First-principles data

tetragonal Sc2CrAu9 in #123 by PET-OMat-S (machine-learned potential) → C44 15.65 GPa, Poisson's ratio (Voigt–Reuss–Hill average) 0.440, longitudinal wave velocity of the polycrystalline aggregate 3.159 km s⁻¹, speed of sound (shear waves, polycrystal) 1.034 km s⁻¹, ΘD (elastic) 133.2 K
tetragonal RhCo3Ni2Ga6 in #139 by DFT (r2SCAN) (remark: doubtful) → C44 102.8 GPa, Poisson's ratio (Voigt–Reuss–Hill average) 0.316, longitudinal wave velocity of the polycrystalline aggregate 5.462 km s⁻¹, speed of sound (shear waves, polycrystal) 2.834 km s⁻¹, ΘD (elastic) 409.9 K
trigonal Nb3Mn5Co3Zn in #156 by PET-OMat-S (machine-learned potential) → C44 67.43 GPa, Poisson's ratio (Voigt–Reuss–Hill average) 0.313, longitudinal wave velocity of the polycrystalline aggregate 5.782 km s⁻¹, speed of sound (shear waves, polycrystal) 3.018 km s⁻¹, ΘD (elastic) 429.9 K
tetragonal Nb2Ge in #139 by PET-MAD-S 1.6 (machine-learned potential) → C44 49.79 GPa, Poisson's ratio (Voigt–Reuss–Hill average) 0.326, longitudinal wave velocity of the polycrystalline aggregate 5.454 km s⁻¹, speed of sound (shear waves, polycrystal) 2.774 km s⁻¹, ΘD (elastic) 357.8 K
cubic Li3Sn in #225 by DFT (PBEsol) → C44 38.37 GPa, Poisson's ratio (Voigt–Reuss–Hill average) 0.220, longitudinal wave velocity of the polycrystalline aggregate 4.183 km s⁻¹, speed of sound (shear waves, polycrystal) 2.508 km s⁻¹, ΘD (elastic) 320.0 K
Sc4SeO2 in R-3m by SevenNet-0 (machine-learned potential) (remark: doubtful: it relaxed to a cell whose proportions differ from the given one's by over 8%) → C44 40.37 GPa, Poisson's ratio (Voigt–Reuss–Hill average) 0.397, longitudinal wave velocity of the polycrystalline aggregate 7.187 km s⁻¹, speed of sound (shear waves, polycrystal) 2.966 km s⁻¹, ΘD (elastic) 405.0 K
tetragonal Mn3Co3Pt2Ni2 in #99 by PET-OMat-S (machine-learned potential) → C44 104.2 GPa, Poisson's ratio (Voigt–Reuss–Hill average) 0.337, longitudinal wave velocity of the polycrystalline aggregate 4.912 km s⁻¹, speed of sound (shear waves, polycrystal) 2.433 km s⁻¹, ΘD (elastic) 348.1 K
trigonal SrCa2As2 in #164 by SevenNet-0 (machine-learned potential) → C44 20.05 GPa, Poisson's ratio (Voigt–Reuss–Hill average) 0.338, longitudinal wave velocity of the polycrystalline aggregate 3.774 km s⁻¹, speed of sound (shear waves, polycrystal) 1.868 km s⁻¹, ΘD (elastic) 198.9 K
rhombohedral LuSc3Ru6Ni2 in #160 by PET-OMat-S (machine-learned potential) → C44 60.15 GPa, Poisson's ratio (Voigt–Reuss–Hill average) 0.361, longitudinal wave velocity of the polycrystalline aggregate 5.228 km s⁻¹, speed of sound (shear waves, polycrystal) 2.436 km s⁻¹, ΘD (elastic) 324.6 K
V4TaIr5 in P4/mmm by MACE-MPA-0 (machine-learned potential) → C44 111.1 GPa, Poisson's ratio (Voigt–Reuss–Hill average) 0.308, longitudinal wave velocity of the polycrystalline aggregate 5.175 km s⁻¹, speed of sound (shear waves, polycrystal) 2.728 km s⁻¹, ΘD (elastic) 374.2 K
trigonal Sr3Ta2TiO9 in #164 by MACE-MPA-0 (machine-learned potential) → C44 97.36 GPa, Poisson's ratio (Voigt–Reuss–Hill average) 0.294, longitudinal wave velocity of the polycrystalline aggregate 6.386 km s⁻¹, speed of sound (shear waves, polycrystal) 3.451 km s⁻¹, ΘD (elastic) 486.6 K
tetragonal YRu4Pb6 in #121 by PET-OMat-S (machine-learned potential) → C44 49.05 GPa, Poisson's ratio (Voigt–Reuss–Hill average) 0.308, longitudinal wave velocity of the polycrystalline aggregate 3.772 km s⁻¹, speed of sound (shear waves, polycrystal) 1.988 km s⁻¹, ΘD (elastic) 231.8 K
tetragonal Sc2ZnSb4 in #115 by PET-MAD-S 1.6 (machine-learned potential) → C44 30.34 GPa, Poisson's ratio (Voigt–Reuss–Hill average) 0.302, longitudinal wave velocity of the polycrystalline aggregate 3.966 km s⁻¹, speed of sound (shear waves, polycrystal) 2.112 km s⁻¹, ΘD (elastic) 243.1 K
hexagonal WGe2 in #180 by hybrid DFT (HSE06) → C44 112.2 GPa, Poisson's ratio (Voigt–Reuss–Hill average) 0.250, longitudinal wave velocity of the polycrystalline aggregate 5.423 km s⁻¹, speed of sound (shear waves, polycrystal) 3.130 km s⁻¹, ΘD (elastic) 420.1 K
ZrVN2 in P3m1 by PET-OMat-S (machine-learned potential) → C44 153.3 GPa, Poisson's ratio (Voigt–Reuss–Hill average) 0.282, longitudinal wave velocity of the polycrystalline aggregate 7.601 km s⁻¹, speed of sound (shear waves, polycrystal) 4.188 km s⁻¹, ΘD (elastic) 634.4 K
tetragonal Ir4Au5Ni in #123 by SevenNet-0 (machine-learned potential) → C44 35.81 GPa, Poisson's ratio (Voigt–Reuss–Hill average) 0.421, longitudinal wave velocity of the polycrystalline aggregate 3.556 km s⁻¹, speed of sound (shear waves, polycrystal) 1.312 km s⁻¹, ΘD (elastic) 177.2 K
trigonal V3FeAl2C2 in #156 by PET-OMat-S (machine-learned potential) → C44 121.9 GPa, Poisson's ratio (Voigt–Reuss–Hill average) 0.220, longitudinal wave velocity of the polycrystalline aggregate 7.878 km s⁻¹, speed of sound (shear waves, polycrystal) 4.721 km s⁻¹, ΘD (elastic) 685.5 K
hexagonal SiGe in #186 by GFN1-xTB (tight binding) → C44 33.19 GPa, Poisson's ratio (Voigt–Reuss–Hill average) 0.282, empirical Vickers hardness estimate 5.874 GPa, longitudinal wave velocity of the polycrystalline aggregate 5.954 km s⁻¹, speed of sound (shear waves, polycrystal) 3.281 km s⁻¹, ΘD (elastic) 382.0 K
tetragonal Pd7Cu in #139 by SevenNet-l3i5 (machine-learned potential) → C44 81.74 GPa, Poisson's ratio (Voigt–Reuss–Hill average) 0.356, longitudinal wave velocity of the polycrystalline aggregate 4.493 km s⁻¹, speed of sound (shear waves, polycrystal) 2.124 km s⁻¹, ΘD (elastic) 288.1 K
trigonal Rh2Ga2Sn in #164 by hybrid DFT (HSE06) → C44 30.26 GPa, Poisson's ratio (Voigt–Reuss–Hill average) 0.357, longitudinal wave velocity of the polycrystalline aggregate 4.833 km s⁻¹, speed of sound (shear waves, polycrystal) 2.282 km s⁻¹, ΘD (elastic) 298.4 K
PdNi3 in I4/mmm by EAM (force field) → C44 90.07 GPa, Poisson's ratio (Voigt–Reuss–Hill average) 0.328, longitudinal wave velocity of the polycrystalline aggregate 4.946 km s⁻¹, speed of sound (shear waves, polycrystal) 2.503 km s⁻¹, ΘD (elastic) 364.7 K
In3Ga4P3Sb4 in R3m by PET-MAD-S 1.6 (machine-learned potential) → C44 26.40 GPa, Poisson's ratio (Voigt–Reuss–Hill average) 0.272, empirical Vickers hardness estimate 4.268 GPa, longitudinal wave velocity of the polycrystalline aggregate 4.176 km s⁻¹, speed of sound (shear waves, polycrystal) 2.337 km s⁻¹, ΘD (elastic) 256.3 K
tetragonal AuSn in #123 by PET-MAD-S 1.6 (machine-learned potential) (remark: doubtful) → C44 7.15 GPa, Poisson's ratio (Voigt–Reuss–Hill average) 0.476, longitudinal wave velocity of the polycrystalline aggregate 2.624 km s⁻¹, speed of sound (shear waves, polycrystal) 0.559 km s⁻¹, ΘD (elastic) 68.28 K [experiment: AuSn (δ, P63/mmc): Poisson's ratio = 0.3 (bulk specimen, resonance)]
cubic PdAgZnAl in #216 by DFT (r2SCAN) → C44 76.59 GPa, Poisson's ratio (Voigt–Reuss–Hill average) 0.370
tetragonal Pt6InAl in #123 by PET-OMat-S (machine-learned potential) → C44 82.63 GPa, Poisson's ratio (Voigt–Reuss–Hill average) 0.350, longitudinal wave velocity of the polycrystalline aggregate 4.045 km s⁻¹, speed of sound (shear waves, polycrystal) 1.941 km s⁻¹, ΘD (elastic) 258.8 K
hexagonal Ni2PbGa2 in #194, on the lattice of Pt2PbGa2 by MACE-MPA-0 (machine-learned potential) → C44 31.46 GPa, Poisson's ratio (Voigt–Reuss–Hill average) 0.248, longitudinal wave velocity of the polycrystalline aggregate 2.963 km s⁻¹, speed of sound (shear waves, polycrystal) 1.714 km s⁻¹, ΘD (elastic) 208.2 K
rhombohedral Ti3AlTe6 in #148 by PET-OMat-S (machine-learned potential) → C44 29.49 GPa, Poisson's ratio (Voigt–Reuss–Hill average) 0.178, longitudinal wave velocity of the polycrystalline aggregate 3.005 km s⁻¹, speed of sound (shear waves, polycrystal) 1.881 km s⁻¹, ΘD (elastic) 207.7 K
tetragonal BaMg2Ni3 in #123 by PET-OMat-S (machine-learned potential) → C44 14.51 GPa, Poisson's ratio (Voigt–Reuss–Hill average) 0.406
trigonal RbTlZn2Bi2 in #164 by PET-OMat-S (machine-learned potential) → C44 10.02 GPa, Poisson's ratio (Voigt–Reuss–Hill average) 0.250, longitudinal wave velocity of the polycrystalline aggregate 2.378 km s⁻¹, speed of sound (shear waves, polycrystal) 1.373 km s⁻¹, ΘD (elastic) 139.3 K
rhombohedral Ba4Pd4Li3CuZn4 in #160 by PET-OMat-S (machine-learned potential) → C44 8.22 GPa, Poisson's ratio (Voigt–Reuss–Hill average) 0.338, longitudinal wave velocity of the polycrystalline aggregate 3.110 km s⁻¹, speed of sound (shear waves, polycrystal) 1.538 km s⁻¹, ΘD (elastic) 176.3 K
Sr2CN2H2 in P-3m1 by PET-OMat-S (machine-learned potential) → C44 14.21 GPa, Poisson's ratio (Voigt–Reuss–Hill average) 0.287, longitudinal wave velocity of the polycrystalline aggregate 4.912 km s⁻¹, speed of sound (shear waves, polycrystal) 2.684 km s⁻¹, ΘD (elastic) 345.4 K
Ru2PdSi2 in P4/mbm by PET-OMat-S (machine-learned potential) → C44 87.63 GPa, Poisson's ratio (Voigt–Reuss–Hill average) 0.425